| crystal | space group | case | method | remark | result | expt. |
|---|---|---|---|---|---|---|
| tetragonal V2ScYO8 | I-4 | - | PET-OMat-S (machine-learned potential) | - | volume 11.5 Å³/atom | - |
| ilmenite-type cadmium metastannate | - | +2.4% biaxial strain in the (10-10) plane | TM | - | calculated band gap 1.17 eV | unstrained CdSnO3 (ilmenite, R-3): band gap 3.07 eV |
| rhombohedral TaV2TiC4 | R3m | - | BLYP | doubtful: it includes the strain energy of another functional's geometry | energy of formation -0.63 eV/atom | - |
| orthorhombic ordered In0.8Al0.2Sb0.6As0.4 | Imm2 | on the lattice of Ga4AlSb3As2 | PBEsol | - | lowest optical phonon at the zone centre (negative if imaginary) -29.96 cm⁻¹ | - |
| tetragonal MgAg5Ca | I-4m2 | - | PET-OMAD-S (machine-learned potential) | - | volume 19.1 Å³/atom | - |
| hexagonal Ta2P3 | P-6m2 | on the lattice of Mo2P3 | rev-vdW-DF2 | - | density of states within about 0.2 eV of the Fermi level 0.562 states/eV per atom | - |
| trigonal RhNaSe2 | P-3m1 | - | PBEsol | doubtful | static permittivity 17.5 | - |
| hexagonal ordered Hf2Se0.5S0.5 | P-6m2 | - | r2SCAN | - | resistivity from phonons at 300 K (in the basal plane) 52.46 μΩ cm; resistivity from phonons at 300 K (along c) 115.6 μΩ cm; electron-phonon coupling constant λ 0.320; electrons' mean free path at 300 K 4.749 nm | - |
| Al5As2P3 | R3m | -0.75% biaxial strain in the (0001) plane | r²SCAN+D4 | - | energy relative to the unstrained cell 1.451 meV/atom; mean in-plane stress, positive in tension -1.472 GPa | - |
| tetragonal RuMoHf2 | P4/mmm | - | vdW-DF2 | - | lowest optical phonon at the zone centre (negative if imaginary) 94.81 cm⁻¹ | - |
| trigonal H2As2ZrO6 | P-3m1 | - | HSE06+D3 | - | volume 14.0 Å³/atom | - |
| monoclinic Al2GaAg2 | P2/m | - | PET-OMat-S (machine-learned potential) | without LO-TO splitting | top optical phonon 306 cm-1 | - |
| tetragonal Co2LaSiGe | I4mm | - | PBEsol | - | lowest optical phonon at the zone centre (negative if imaginary) 144.7 cm⁻¹ | - |
| trigonal YKSe2 | P-3m1 | - | DD-r²SCANH | - | calculated band gap 3.63 eV | - |
| orthorhombic ordered Mg0.25Cd0.75Se0.5Te0.5 | Cmm2 | - | LDA | - | energy of formation -0.57 eV/atom | - |
| α-elemental bismuth | - | - | LDA | doubtful | density of states within about 0.4 eV of the Fermi level 0.249 states/eV per atom | - |
| monoclinic GaAlInAs2Sb | Cm | - | vdW-DF2 | - | calculated band gap 0.00 eV | - |
| rhombohedral ordered TiPtGe0.5Sn0.5 | R3m | - | LDA | - | lowest optical phonon at the zone centre (negative if imaginary) 82.24 cm⁻¹ | - |
| orthorhombic GaAl2YN4 | Pmm2 | - | r²SCAN+rVV10 | - | mean electron mass 0.57 m_e | - |
| TiTa2Mo5 | I4/mmm | - | mBEEF | doubtful: the average over energy may be far from the value at the Fermi level itself, and can even change the other way | density of states within about 0.2 eV of the Fermi level 0.716 states/eV per atom | - |
| D019 MoRh3 | P63/mmc | - | PET-OMat-S (machine-learned potential) | - | energy of formation -0.27 eV/atom | - |
| tetragonal ordered Li2S0.5Se0.5 | P4/mmm | - | PET-MAD-S 1.6 (machine-learned potential) | - | elastic constant C44 32.72 GPa; Poisson's ratio (Hill average) 0.167; longitudinal speed of sound in a polycrystal 5.860 km/s; transverse speed of sound in a polycrystal 3.705 km/s; elastic Debye temperature 476.0 K | - |
| NiSe2 | P-3m1 | - | PBEsol+DMFT | - | largest lasting moment of a d shell in the paramagnet 0.070 μB; largest instantaneous moment of a d shell 0.995 μB; mass enhancement of the quasiparticles 1.108 | - |
| monoclinic Sn2MoHfS8 | C2/m | - | r²SCAN+SOC | - | volume 23.1 Å³/atom | - |
| Cd2Hg2ZnTe5 | Cm | - | r²SCAN+SOC | - | volume 33.7 Å³/atom | - |
| tetragonal V3B2 | P4/mbm | - | HSE06 | - | density of states within about 0.2 eV of the Fermi level 0.245 states/eV per atom | - |
| tetragonal NiPd5 | P4/mmm | - | r2SCAN | - | net moment 0.46 μB/atom | - |
| Mg5STe4 | I-4 | - | HSE06 | - | bulk modulus 41 GPa | - |
| tetragonal CrCu2S4 | I-42m | at 8 GPa | r²SCAN+rVV10 | - | volume 16.6 Å³/atom | - |
| orthorhombic GaMoNbTi | Cmm2 | - | HSE03 | - | volume 16.1 Å³/atom | - |
| rhombohedral AuRb2I | R3m | - | PBEsol | - | volume 44.6 Å³/atom | - |
| trigonal Ga2Ta4CN | P-3m1 | on the lattice of Ta4Al2CN | vdW-DF3-opt1 | - | density of states within about 0.2 eV of the Fermi level 0.321 states/eV per atom | - |